When Zr2CoGe (P21/m) is calculated with WC (remark: doubtful: it includes the strain energy of another functional's geometry), the formation energy is -0.65 eV per atom.
We ran HISS on monoclinic Mg2Cd2STe3(010) surface (Cm) (8.9 Å film) and found that its computed smallest direct gap is 3.115 eV.
When cubic Ca4Ag16Bi3Sb (P-43m) is calculated with r2SCAN, the energy of mixing from CaAg4Bi and CaAg4Sb in the F-43m structure is -0.993 meV/atom.
We ran r2SCAN on a neutral Ni interstitial in Ni (R-3m) (27-atom cell, from the pure elements) and found that its formation energy is 5.15 eV.
When the (11-20) surface of Cd2Zn3S3Se2 (R3m) (8.0 Å film) is calculated with HSE06, the surface energy is 0.31 J/m².
When neutral interstitial Ge (Ge_i) in rhombohedral La8GeSe4S3 (R-3m) (32-atom cell, from the pure elements) is calculated with PBEsol, the formation energy is 2.36 eV.
When a thin (110)-oriented layer of ScAuAg (about 7 Å thick, with Pd for the outermost Ag) is calculated with HSE06, the work function is 3.82 eV.
We ran HSE06 on Sr at the Na position (SrNa) in rhombohedral KNa2Au3As2 (R-3m) (1 in 8) and found that its computed widest gap near the Fermi level is 0.762 eV and its computed gap between filled and empty levels is 0.000 eV.
We ran r2SCAN on monoclinic Sr2SiF8(001) surface (C2/m) (13.1 Å film) and found that its surface energy is 0.60 J/m².
When Mg at the Ca position (MgCa) in hexagonal CaNiCu4 (P-6m2) (25% Mg) is calculated with r2SCAN, the density of states within about 0.4 eV of the Fermi level is 0.369 states/eV per atom.
We ran r2SCAN+SOC on tetragonal BaPd2SnSb(100) surface (P4/nmm) (4.7 Å film) and found that its density of states within about 0.2 eV of the Fermi level is 0.704 states/eV per atom.
We ran rev-vdW-DF2 on Cu at the Zn position (CuZn) (site 2 of 3) in orthorhombic Ba2Au3Zn4Sn (C222) (1 in 12) and found that its density of states within about 0.4 eV of the Fermi level is 0.491 states/eV per atom.
When orthorhombic ordered In0.5Ga0.5Sb(110) surface (Pmc21) (11.6 Å film) is calculated with SCAN+rVV10, the ionization energy is 4.62 eV.
When Hg at the Zn position (HgZn) in tetragonal PtCu6Zn (P4/mmm) (1 in 4) is calculated with r2SCAN, the lattice constant a is 5.190 Å, the lattice constant c is 3.693 Å, the mean distance from the doped site to its 12 nearest neighbours is 2.650 Å and the change in volume per atom is 1.806 %.
When the (100) surface of CaAg2Ga (Pnma) (3.9 Å film) is calculated with r2SCAN, the surface energy is 0.92 J/m².
When monoclinic Ga4Al4N7As (Cm) is calculated with r2SCAN, the formation energy is -0.83 eV per atom.
When monoclinic HfTi3V2Ta4C10 (Pm) is calculated with MACE-MPA-0 (machine-learned potential), the formation energy is -0.70 eV per atom.
When monoclinic TaW2Mo8(110) surface (C2/m) (8.3 Å film) is calculated with HSE06, the work function is 4.11 eV.
When a neutral vacancy on the Te sublattice (VTe) (next to 2 Cd and 2 Hg) in orthorhombic MgCd2HgTe4 (Amm2) (32-atom cell, from the pure elements) is calculated with HSE06 (remark: doubtful: it includes the strain energy of another functional's geometry), the formation energy is 1.97 eV.
When trigonal Ti3Pd4In2(0001) surface (P-3m1) (8.5 Å film) is calculated with PBEsol (remark: doubtful), the magnetic moment is 0.00 μB per atom.
We ran HSEsol on a neutral N interstitial in La2Au4Ga3Si (P-4m2) (30-atom cell) and found that its density of states within about 0.4 eV of the Fermi level is 0.365 states/eV per atom.
We ran HSE06 on hexagonal Ti3AsSe3(0001) surface (P63/m) (3.5 Å film) and found that its computed band gap is 0.94 eV.
When monoclinic Sc5ZrP6(010) surface (C2/m) (11.1 Å film) is calculated with r2SCAN+SOC (remark: doubtful: it includes the strain energy of another functional's geometry), the surface energy is 1.62 J/m².
When monoclinic Ag5Zn2Ga4(110) surface (C2/m) (9.0 Å film) is calculated with HSE06 (remark: doubtful: it includes the strain energy of another functional's geometry), the surface energy is 0.65 J/m².
We ran MS1 on monoclinic ZrSnPtSe6 (Cm) (remark: doubtful: it includes the strain energy of another functional's geometry) and found that its formation energy is -0.69 eV per atom.
We ran r2SCAN on the (100) surface of Ag3AsS4 (Pmn21) (11.6 Å film) and found that its electron affinity is 4.49 eV.
When orthorhombic ordered Na0.8Li0.2I(100) surface (Immm) (8.9 Å film) is calculated with r2SCAN+D4, the surface energy is 0.25 J/m².
We ran HSE06 on tetragonal CaGe3 (I4/mmm) (remark: doubtful: it includes the strain energy of another functional's geometry) and found that its formation energy is -0.21 eV per atom.
When rhombohedral Ti2InN(11-20) surface (R-3m) (6.1 Å film) is calculated with r2SCAN, the density of states within about 0.2 eV of the Fermi level is 0.619 states/eV per atom.
We ran MACE-MPA-0 (machine-learned potential) on a neutral vacancy on the Sb sublattice (VSb) in monoclinic Pd5Au2Sb (C2/m) (32-atom cell, from the pure elements) and found that its formation energy is 2.93 eV.
When the (100) surface of HfSi2C3 (Imm2) (4.8 Å film) is calculated with r2SCAN, the ionization energy is 4.32 eV.
We ran r2SCAN on hexagonal Ti5Ru (P63/mmc) and found that its volume is 16.7 Å³ per atom.